scalar-relativistic MP2 gives an isolated pair of neutral P and Hg atoms (lowest electronic state found, head-on collision, by centre-of-mass energy) (remark: not checked against measurements) an internuclear separation at closest approach for E = 1 eV of 2.187 angstrom, an internuclear separation at closest approach for E = 3 eV of 1.861 angstrom, an internuclear separation at closest approach for E = 10 eV of 1.600 angstrom, an internuclear separation at closest approach for E = 30 eV of 1.347 angstrom, an internuclear separation at closest approach for E = 100 eV of 1.071 angstrom and an internuclear separation at closest approach for E = 300 eV of 0.837 angstrom.
r2SCAN gives an O atom (bonded to 2 In, 1 Ga and 1 Zn at 1.88 to 2.21 Å) in amorphous 4:2:3 indium-gallium-zinc oxide (sample 4, generated by quenching, no defect introduced) (remark: such values missed their lab check; a learned potential made the glass) a ¹⁷O C_Q of -1.62 MHz and a η$_Q$ of 0.54.